Simulation summary

compound & symmetry & case & functional & remark & result \\
\hline
reaction Ru(CH3)Cp(CO)* → Ru(CH3)(CO)* + (Cp)* on Ru(0001) & - & - & harmonic transition-state theory on rev-vdW-DF2 & this method missed its lab check on barriers; DFT didn't follow the whole path & log10 k_fwd (s⁻¹) at 200 °C 6.7; log10 k_fwd (s⁻¹) at 300 °C 7.8; log10 k_fwd (s⁻¹) at 400 °C 8.6; log10 of the reverse reaction rate per site in s⁻¹ at unit coverages and 300 °C -0.1 \\
the reaction CCCHCHO* → CHCHCC* + O* on Cu(111) & - & - & r2SCAN+rVV10//rev-vdW-DF2 & the same calculation in rev-vdW-DF2 missed its lab check & transition-state energy relative to the adsorbed reactant 1.77 eV \\
tetragonal P42/nmc HfO2 with Ca substituting 3.12% of the cation sites and charge-compensating vacancies on 1.56% of the O sites & - & coherent with the (111) plane of the polar phase at 0% biaxial strain, in its own most stable orientation, one SQS supercell (Hf31CaO63) & PBEsol & not checked against measurements; the tetragonal cell is distorted, and is tetragonal only on average & shortest axis of the pseudocubic unit cell 5.063 Å; intermediate-length cell edge in the pseudocubic setting 5.079 Å; longest pseudocubic lattice constant 5.159 Å \\
cleavage of chlorine from surface-bound Al(C2H5)Cl2, with Al(C2H5)Cl and Cl both staying adsorbed, on RuAl(100) terminated by aluminum & - & - & harmonic transition-state theory on optB88-vdW//rev-vdW-DF2 & the same calculation in rev-vdW-DF2 missed its lab check on barriers & log10 k_fwd (s⁻¹) at 200 °C 7.9; log10 k_fwd (s⁻¹) at 300 °C 8.8; log10 k_fwd (s⁻¹) at 400 °C 9.4; log10 of the reverse reaction rate per site in s⁻¹ at unit coverages and 300 °C 12.0; reactive sticking coefficient at 300 °C (log10) 0.0 \\
otherwise hydrogen-terminated Ge(001) 2x1 surface & - & reaction SiH2Cl* → SiH* + HCl(g) (elimination from an adsorbed fragment; the group's Cl leaves with one of its own H atoms) at the two atoms of one dimer (Ge-SiH2Cl and Ge-H), surface cell area 2.56 nm² & transition-state theory on rev-vdW-DF2//r2SCAN+rVV10 & not checked against measurements & common logarithm of the rate constant in s⁻¹ for going from the path's initial state over the barrier at 300 °C -8.7; common logarithm of the rate constant in s⁻¹ for going from the path's initial state over the barrier at 400 °C -5.4; common logarithm of the rate constant in s⁻¹ for going from the path's initial state over the barrier at 500 °C -2.9 \\
first intermediate in the aqueous cleavage of the Si-N bond of Si(NH2)2F-NHSiH3 (a cluster model of silicon nitride) by H3PO4 with H3O⁺ & - & 3 further explicit waters, etchant at 1 mol/L, its parts already together, associative path; at this point: adduct & ωB97M-V/SMD//B3LYP-D4 & - & Wiberg bond order (WBO) of the silicon–nitrogen bond to the leaving group 0.80; IAO net charge q(Si) of the central atom 1.83 e; IAO charge on the leaving N -1.18 e; Wiberg bond order of the new Si–O bond 0.42 \\
nitrogen- and fluorine-doped TiO2 anatase (1 N and 1 F in place of oxygen in 8 formula units) & - & lowest arrangement found, stress-free, space group Cmm2, the ideal anatase cell's axes a ≤ b & r2SCAN+rVV10 & this method missed its lab check & soft-mode frequency (E ∥ a) 262 1/cm; b-axis soft-mode frequency 145 1/cm; soft-mode wavenumber along c 291 1/cm; proportion of the ionic dielectric response along a arising from the soft phonon 0.59; soft-mode fraction of the ionic dielectric tensor component ε_ion,bb 0.16; relative weight of the soft mode in the phonon part of the permittivity (E ∥ c) 0.11 \\
otherwise hydrogen-terminated Si(001) 2x1 surface with non-rebonded SB-type steps & - & reaction SiH3Cl(g) → SiH2Cl* + H* (dissociative adsorption) at two neighbouring atoms of a step's edge (bare Si and bare Si), surface cell area 4.73 nm² & HSE06-D3(BJ)//r2SCAN+rVV10 & r2SCAN+rVV10 missed its lab check on barriers; a spin crossing wasn't calculated; its electronic state is in doubt & ΔE‡ (from the adsorbed state) 0.16 eV; ETS − E(separated reactants) -0.28 eV; energy barrier of the reverse step 2.30 eV; overall reaction barrier, maximum energy rise from any state to a subsequent state 0.16 eV \\
zinc-blende BP & - & Zr_B, 1E20 defects/cm3 of charge +1, Zr relaxes away from the ideal site, phonon scattering by carriers not included & r2SCAN + T-matrix and Boltzmann transport & this method missed its lab check on dopants that give free carriers & mean phonon-defect scattering rate at 1.5 THz (mass perturbation only) 0.27 ns⁻¹; mean phonon-defect scattering rate at 2 THz (mass perturbation only) 0.98 ns⁻¹; mean phonon-defect scattering rate at 3 THz (mass perturbation only) 8.0 ns⁻¹; mean phonon-defect scattering rate at 4 THz (mass perturbation only) 66 ns⁻¹; mean phonon-defect scattering rate at 6 THz (mass perturbation only) 200 ns⁻¹; mean phonon-defect scattering rate at 8 THz (mass perturbation only) 81 ns⁻¹ \\
Si-H bond breaking by aqueous NH2O⁻ etchant on silicon (Si(SiH3)3-H cluster model) & - & associative attack at 1 molar etchant, with 3 more water molecules included explicitly & ωB97M-V/C-PCM//B3LYP-D4 & this method missed its lab check & overall free-energy barrier ΔG‡ (25 °C, largest climb from the reactants or any earlier minimum) 75.4 kJ/mol; common logarithm of the transition-state theory (TST) rate per bond per second in 1 molar etchant at 25 °C -0.4 \\
OH-terminated α-cristobalite SiO2(101) bearing 4.9 single Si–OH groups per square nanometer & - & C atom (in C6H19N3Sb; bonded to 3 H and N; C-N 1.48 Å; one of 2 alike) of reacted Sb(NMe2)3 (turned into C6H19N3Sb (with H from the slab, on O)), at a coverage of 0.61/nm² & PBEsol ΔSCF on r2SCAN+rVV10 geometries & not checked against measurements; other products may be lower; less sure, as electrons probably drifted into a level that the hole pulls down & core-level C 1s binding-energy shift (relative to C bonded to 3 H and N in gaseous Sb(NMe2)3) 0.74 eV \\
gaseous SiH3Me & - & name: methylsilane & ωB97X-D3(BJ) & - & q_Hirshfeld(Si) 0.30 e; charge from Hirshfeld population analysis on each terminal H bound to the central Si -0.08 e; Hirshfeld charge of the methyl ligand -0.08 e \\
thermal ALD of NiSi2 on Si-terminated NiSi2(111) from Ni(CH2CHCH2)Cp, then SiCl4, then H2 & - & doses: 10 Pa for 2 s then 100 Pa for 10 s then 100 Pa for 10 s, with 5 s purges & a mean-field microkinetic model on r2SCAN+rVV10//rev-vdW-DF2 (worse than guessing on published processes) & this model missed its lab check; growth from the precursor alone may be false; the model has no sink for the precursor's carbon, so any that stays limits growth; saturation is unsure, as dense layers rebuild the surface; no growth of NiSi2, with solid C favoured; that may be false, as this functional puts deposition too far uphill; not yet steady & net Ni gain per ALD cycle at a substrate temperature of 100 °C 0.00 atoms/nm²; net Si gain per ALD cycle at a substrate temperature of 100 °C 0.00 atoms/nm²; net Ni gain per ALD cycle at a substrate temperature of 200 °C 0.026 atoms/nm²; net Si gain per ALD cycle at a substrate temperature of 200 °C 0.013 atoms/nm² \\
HfZrO4 & Pc & Ti on Hf's site, polar orthorhombic phase, Hf and Zr in alternate (001) planes, charge +2, spin 1, about C1 symmetry, nucleus: Ti with 7 O at 1.90 to 2.21 Å, part of the defect, 2.21 Å from the atom with the most spin & DD-PBE0 on HSE06 geometries & not checked against measurements; a lower, rearranged state exists & quadrupole coupling constant eQV_zz/h for titanium-47 31.8 MHz \\
CH2CHC(O)CHCHCHCH(a) → CH2CHC(O)CHCHCHC(a) + H(a) on the Ni(111) facet & - & - & rev-vdW-DF2 & this method missed its lab check; close to its periodic image, so may depend on the cell's size & transition-state energy relative to the adsorbed reactant 0.57 eV \\
conversion of CH3C(O)OOH and GeH2(OH)(SiH3) to CH3COOH and GeH2(OH)(OSiH3) in an aqueous medium & - & in pure water, 1 M undissociated molecules, continuum solvation only & DLPNO-CCSD(T)/CBS//B3LYP-D4 plus ωB97M-V/SMD solvation & checked against only a few measurements & change in Gibbs energy on reaction at 25 °C -459.7 kJ/mol \\